Simulation summary

compound, case, functional, remark, common logarithm of the rate coefficient in s⁻¹ for reaction from the adsorbed state at T = 300 °C, common logarithm of the rate coefficient in s⁻¹ for reaction from the adsorbed state at T = 400 °C
(101) surface of α-cristobalite SiO2 with 4.9 Q³ silanols per nm², "reaction O-InMe(dmp)* + NH3 → O-In(NH2)(dmp)* + CH4 (co-reactant's ligand exchange; following O-H* + InMe2(dmp) → O-InMe(dmp)* + CH4; the grafted In is bonded to one O of the surface; dmp = 3-dimethylaminopropyl), 1.63 nm² cell", transition-state theory on rev-vdW-DF2//r²SCAN+rVV10, r2SCAN+rVV10 missed its lab check on barriers; a higher saddle may lie on the way, 1.7, 3.2